Computed values

HSE06 on r2SCAN geometries run on InGaZnO4 (amorphous, low density, 5.53 g/cm³), O atom (bonded to 3 Ga and 1 Zn; 3.69 Å from the defect) at interstitial H (charge -1; as H on metal; nearest metals Zn at 1.6 Å, Zn at 1.7 Å, In at 3.2 Å, In at 3.4 Å and Zn at 3.4 Å) (remark: such values missed their lab check; a learned potential made the glass; usually not the lowest form at this charge) finished: ¹⁷O NMR quadrupolar coupling parameter C_Q = 4.04 MHz